At the r2SCAN meta-GGA level, monoclinic CuGaSeS [Cc] (T = 300 K) shows a lattice thermal conductivity κL in the a direction of 7.5 W/m-K, a lattice thermal conductivity along the b axis of 6.5 W/m-K and a κL along c of 8.0 W/m-K. According to r2SCAN meta-GGA, orthorhombic Gd3ScO6 [Cmc2_1] (T = 300 K) has a κ_lat of 4.0 W/m-K, a κL (isotopically pure) of 4.0 W/m-K, a lattice thermal conductivity at a grain size of 100 nm of 2.5 W/m-K, a phonon thermal diffusivity of 1.7 mm²/s, a volumetric specific heat at constant volume of 2.40 MJ/(m³ K) and a heat-capacity-weighted relative anharmonic linewidth (% of phonon frequency) of 2.5.